DFT results

DFT (PBEsol) run on Mg3Zn3GeO8 in C2/m, No. 12 finished: volume per atom = 10.1 Å³ per atom
DFT (LDA) run on Zr2AgAl in Pmmm, No. 47 finished: volume per atom = 18.3 Å³ per atom